Computed values

MgZn₂Al₆ [C2/m]; DFT (r2SCAN); shortest Zn–Al bond length 2.78 Å; nearest-neighbour Al–Al distance 2.79 Å; shortest Mg–Zn bond length 2.84 Å